At the r²SCAN level, Ca3Pt6Al2 in Im-3m, #229 shows an electronic density of states N(EF) with SO coupling of 0.38 per eV per atom and a spin-orbit-corrected cohesive energy E_coh of 5.05 eV atom⁻¹. According to r²SCAN, VIr5Al4 in P4/mmm has an electronic density of states N(EF) with SO coupling of 0.21 per eV per atom and a spin-orbit-corrected cohesive energy E_coh of 6.01 eV atom⁻¹. According to r²SCAN, Sm2Re3Si5 in P4/mnc, #128 has an electronic density of states N(EF) with SO coupling of 0.36 per eV per atom. At the r²SCAN level, Rh2SnP in Pmmn, #59 shows an electronic density of states N(EF) with SO coupling of 0.43 per eV per atom.